DFT results

Compound & Symmetry & Case & Theory & Calculated smallest direct gap [eV] \\
\hline
Ga4P2AsSb & #121 & - & r2SCAN+rVV10 & 1.001 \\
CdZnS2 & R3m & -0.8% uniaxial strain along [0001] & AM05 & 1.589 \\